First-principles data

AlPtMo5Ti (Pmm2), neutral aluminum-on-titanium antisite (AlTi), 32-site supercell, all Δμ = 0 relative to the elemental phases / SevenNet-l3i5 (machine-learned potential) / defect formation energy: 0.75 eV
InGa2AlAs4 (Pmm2), neutral As-on-In antisite, 32-atom cell, from the pure elements / SevenNet-0+D3(BJ) (machine-learned potential) / defect formation energy: 0.99 eV
IrSc3O6 (R-3), neutral scandium vacancy defect (VSc), 40-site supercell, all Δμ = 0 relative to the elemental phases / DFT (LDA) (remark: doubtful: it includes the strain energy of another functional's geometry) / defect formation energy: 9.01 eV
Ga3Zn4CuLa2 (P-4m2), neutral hydrogen interstitial (H_i), 30-site supercell, all Δμ = 0 relative to the elemental phases / SCAN+rVV10 (remark: doubtful: it includes the strain energy of another functional's geometry) / defect formation energy: -0.50 eV
Sn2Si4C3Ge3 (P1), neutral C vacancy (next to 3 Si), 24-atom cell, from the pure elements / DFT (LDA) (remark: doubtful: it includes the strain energy of another functional's geometry) / defect formation energy: -1.23 eV
hR6-CaSi2, neutral hydrogen interstitial (H_i), silicon-rich, 24 atoms/cell / optB86b-vdW (remark: doubtful: it includes the strain energy of another functional's geometry) / defect formation energy: 0.30 eV
Nb6Mo5Pt (C2/m), neutral Mo-on-Nb antisite (next to 7 Mo, 6 Nb and 1 Pt), 24-atom cell, from the pure elements / r2SCAN+SOC (remark: doubtful: it includes the strain energy of another functional's geometry) / defect formation energy: 0.46 eV
In2CdSeTe3 (P1), neutral indium-on-selenium antisite (InSe), 35-site supercell, all Δμ = 0 relative to the elemental phases / hybrid DFT (HSE06) (remark: doubtful: it includes the strain energy of another functional's geometry) / defect formation energy: 2.67 eV
SrPt2Cd4 (P42/mnm), neutral Sr vacancy, 28-atom cell, from the pure elements / SevenNet-0 (machine-learned potential) / defect formation energy: 3.03 eV
InPdRhY (F-43m), neutral palladium vacancy defect (VPd), 32-site supercell, all Δμ = 0 relative to the elemental phases / DFT (r2SCAN) / defect formation energy: 0.86 eV
Al2In3NP4 (Cm), neutral lithium interstitial (Li_i), 30-site supercell, all Δμ = 0 relative to the elemental phases / hybrid DFT (HSE06) (remark: doubtful: it includes the strain energy of another functional's geometry) / defect formation energy: 0.08 eV
Ti4BN2 (Cmcm), neutral boron vacancy defect (VB), 42-site supercell, all Δμ = 0 relative to the elemental phases / DFT-PBEsol / defect formation energy: 1.91 eV
InLa2Ge (Amm2), neutral germanium vacancy defect (VGe), 28-site supercell, all Δμ = 0 relative to the elemental phases / r2SCAN+SOC (remark: doubtful: it includes the strain energy of another functional's geometry) / defect formation energy: 2.87 eV
AgCaF3 (R3c), neutral calcium vacancy defect (VCa), 30-site supercell, all Δμ = 0 relative to the elemental phases / DFT-PBEsol / defect formation energy: 9.15 eV
ordered Ga0.625Al0.375Sb (Amm2), neutral gallium vacancy defect (VGa) (site 2 of 3), 32-site supercell, all Δμ = 0 relative to the elemental phases / hybrid DFT (HSE06) (remark: doubtful: it includes the strain energy of another functional's geometry) / defect formation energy: 3.13 eV
GeSiO4 (P-421m), neutral O interstitial, 24-atom cell, from the pure elements / DFT-PBEsol / defect formation energy: 4.07 eV
Pd9Ta2Mg (P4/mmm), neutral tantalum-on-palladium antisite (TaPd) (site 3 of 4), 24-site supercell, all Δμ = 0 relative to the elemental phases / hybrid DFT (HSE06) (remark: doubtful: it includes the strain energy of another functional's geometry) / defect formation energy: 1.45 eV
ScHf3Zn8 (P3m1), neutral Sc-on-Hf antisite (next to 3 Hf, 1 Sc and 12 Zn), 36-atom cell, from the pure elements / SOGGA (remark: doubtful: it includes the strain energy of another functional's geometry) / defect formation energy: -0.32 eV
Sn7Ge4Si (P3m1), neutral germanium vacancy defect (VGe) (site 2 of 4), 36-site supercell, all Δμ = 0 relative to the elemental phases / DFT-PBEsol / defect formation energy: 1.60 eV
MnTi2Ba3O9 (P-3m1), neutral titanium-on-barium antisite (TiBa) (site 1 of 2), 45-site supercell, all Δμ = 0 relative to the elemental phases / DFT-PBEsol (remark: doubtful: the cell's symmetry or starting geometry may have kept it from a lower structure) / defect formation energy: 4.58 eV
AlCo2Mo (P4/mmm), neutral molybdenum vacancy defect (VMo), 32-site supercell, all Δμ = 0 relative to the elemental phases / DFT-PBEsol / defect formation energy: 3.36 eV
PdBe12 (I4/mmm), neutral beryllium vacancy defect (VBe) (site 2 of 3), beryllium-rich, 52 atoms/cell / DFT-PBEsol / defect formation energy: 0.40 eV
Al4Rh3Ru (Pmmm), neutral ruthenium vacancy defect (VRu), 32-site supercell, all Δμ = 0 relative to the elemental phases / DFT-PBEsol / defect formation energy: 2.01 eV
Zn2SnCd2Te5 (Cm), neutral zinc-on-cadmium antisite (ZnCd), 30-site supercell, all Δμ = 0 relative to the elemental phases / DFT-PBEsol / defect formation energy: 0.02 eV
Ge9Si (I-4), neutral H interstitial, 40-atom cell, Si-rich / hybrid DFT (HSE06) (remark: doubtful: it includes the strain energy of another functional's geometry) / defect formation energy: 1.94 eV
Cs2SbSnH (P-1), neutral cesium vacancy defect (VCs) (15-fold site), 30-site supercell, all Δμ = 0 relative to the elemental phases / hybrid DFT (HSE06) (remark: doubtful: it includes the strain energy of another functional's geometry) / defect formation energy: 1.81 eV
KBC4N4 (I41/a), neutral C interstitial, 40-atom cell, from the pure elements / DFT (r2SCAN) / defect formation energy: 2.46 eV
Rb₂KCu₃As₂ (R-3m), neutral K-on-Rb antisite defect, 32-atom supercell, referenced to the pure elements / r2SCAN+SOC / defect formation energy: -0.13 eV
ZnHg2Cd3Te6 (P1), neutral zinc-on-cadmium antisite (ZnCd) (site 2 of 3), 36-site supercell, all Δμ = 0 relative to the elemental phases / DFT (r2SCAN) (remark: doubtful: it includes the strain energy of another functional's geometry) / defect formation energy: -0.09 eV
Ni6CoGe4 (P3m1), neutral native germanium interstitial (Ge_i), 33-site supercell, all Δμ = 0 relative to the elemental phases / DFT (r2SCAN) / defect formation energy: 0.52 eV
Bi2Rh (P-1), neutral oxygen interstitial (O_i), bismuth-rich, 24 atoms/cell / optB88-vdW (remark: doubtful: it includes the strain energy of another functional's geometry) / defect formation energy: -0.90 eV
MoTaS4 (R3m), neutral hydrogen interstitial (H_i), 24-site supercell, all Δμ = 0 relative to the elemental phases / MS0 (remark: doubtful: it includes the strain energy of another functional's geometry) / defect formation energy: -0.47 eV